{"compound": "(211)-oriented CaAu₂O₂ surface", "space_group": "I4₁/amd, #141", "method": "r2SCAN+rVV10", "remark": "perhaps lowered by a distortion", "E_surf [J/m²]": 0.83}
{"compound": "(110)-oriented MgGa₂SiP₄ surface", "space_group": "I-4, #82", "method": "DFT (r2SCAN)", "remark": "may be polar", "E_surf [J/m²]": 0.91}
{"compound": "(001)-oriented germanium arsenide surface", "space_group": "C2/m, #12", "method": "DFT (r2SCAN)", "E_surf [J/m²]": 0.03}
{"compound": "(20-3)-oriented Ta₅C₃N surface", "space_group": "Cm, #8", "method": "DFT (r2SCAN)", "E_surf [J/m²]": 2.00}
{"compound": "Hf4TaC4N", "space_group": "I4/m", "system": "(001) surface", "method": "DFT (r2SCAN)", "E_surf [J/m²]": 1.69}
{"compound": "(110)-oriented MnPd₁₅S₁₆ surface", "space_group": "C2/m, #12", "method": "DFT (r2SCAN)", "E_surf [J/m²]": 0.95}
{"compound": "(10-11)-oriented zirconium nitride surface", "space_group": "P6₃/mmc, #194", "method": "DFT (r2SCAN)", "E_surf [J/m²]": 2.27}
{"compound": "Ta19Pt3Zn8", "space_group": "Cm", "system": "(021) surface", "method": "DFT (r2SCAN)", "E_surf [J/m²]": 2.42}
{"compound": "(100)-oriented ScZr₃N₄ surface", "space_group": "Pm-3m, #221", "method": "DFT (r2SCAN)", "E_surf [J/m²]": 1.54}
{"compound": "La3Ga14Pb2", "space_group": "I4/mmm", "system": "(001) surface", "method": "DFT (r2SCAN)", "E_surf [J/m²]": 0.13}
{"compound": "(211)-oriented ZnFeCr₄O₈ surface", "space_group": "F-43m, #216", "method": "DFT (r2SCAN)", "remark": "may be polar", "E_surf [J/m²]": 1.78}
{"compound": "(010)-oriented Rb₃₂ThTi₇O₃₂ surface", "space_group": "P1, #1", "method": "DFT (r2SCAN)", "E_surf [J/m²]": 0.45}
{"compound": "Si2C2H", "space_group": "P-3m1", "system": "(0001) surface", "method": "r2SCAN+rVV10", "E_surf [J/m²]": 0.15}
{"compound": "LiCe2AlV4O16", "space_group": "C2/m", "system": "(001) surface", "method": "DFT (r2SCAN)", "E_surf [J/m²]": 0.30}
{"compound": "(001)-oriented Zr₂Co₂Ga₃Al₇ surface", "space_group": "Pmm2, #25", "system": "spin polarization neglected", "method": "DFT (r2SCAN)", "E_surf [J/m²]": 1.44}
{"compound": "(101)-oriented LiSrLaTeO₆ surface", "space_group": "Pc, #7", "method": "DFT (r2SCAN)", "remark": "perhaps lowered by a distortion", "E_surf [J/m²]": 0.98}